First-principles data

Ca$_2$Pt$_3$CuGa$_4$ (P$\bar{4}$m2) by r2SCAN meta-GGA -> volume 19 Å³ per atom
La2Ir2Sn (C2/c) by r2SCAN meta-GGA -> volume 24 Å³ per atom